Computed values

amorphous HfO2 surface with 6.7 F atoms per nm², tricarbonyl(2,3-dimethylbutadiene)ruthenium adsorbed, supercell area of 1.19 nm²
functional: r2SCAN+rVV10
remark: one patch of a glass that a learned potential made; the slab has a lower form
shortest adsorbate–surface O–Hf distance (O of the adsorbate, Hf of the surface): 2.57 Å
sum of the Bader net atomic charges over the adsorbed molecule: 0.02 e